Calculated properties

At the BLYP level, anatase TiO<sub>2</sub> (under +2.25% shear between [001] and [100]) shows a mean electron effective mass of 0.61 m_e. Experimentally, unstrained TiO2 (anatase, I41/amd) has an electron mass of 1 m_e (single crystal).